dissociation of adsorbed CH3 into CH2* and H* on Si-terminated t-WSi2(112) (tetragonal) was studied in optB88-vdW//rev-vdW-DF2 (remark: not checked against measurements; the surface itself rearranges), where its reaction energy at infinite separation of the adsorbed species equals 0.42 eV. SiHOCH3* dissociation to SiOCH3* + H* over Si-terminated HfSi(210) (lattice constants b < c < a) was studied in rev-vdW-DF2 (remark: not checked against measurements), where its reaction energy at infinite separation of the adsorbed species equals 0.26 eV. the reaction CCHCHCCCH2CC* + O* → CCHCHCCCHCC* + OH* on Ir(211) was studied in RPBE//rev-vdW-DF2 (remark: not checked against measurements), where its reaction energy at infinite separation of the adsorbed species equals 0.51 eV. the elementary step AlH2(N(CH3)2)* → AlH(N(CH3)2)* + H* over the Al-terminated RuAl(100) slab was studied in optB88-vdW//rev-vdW-DF2 (remark: this method puts whole depositions too far uphill), where its reaction energy at infinite separation of the adsorbed species equals 0.49 eV.